Computed values

Compound; Space group; Case; Method; Remark; Formation energy [eV]
Hg2ZnSeTe2; P3m1, trigonal; neutral Hg vacancy (V_Hg) (next to 1 Se and 3 Te), 24-atom supercell, elemental reference states; optB88-vdW; doubtful: it includes the strain energy of another functional's geometry; 0.5
Hf2FePtSb2; I-42d, tetragonal; neutral Hf on the Fe site (Hf_Fe), 24-atom supercell, elemental reference states; DFT (r2SCAN); -; 4.4